zincblende AlP (F-43m, #216), substitutional Ca on the Al site | hybrid DFT (HSE06) | nearest-neighbour Ca–P distance, charge state +1: 2.76 Å | displacement of Ca from the lattice site in charge state +1: 0.92 Å | nearest-neighbour Ca–P distance, charge state -1: 2.61 Å | displacement of Ca from the lattice site in charge state -1: 0.10 Å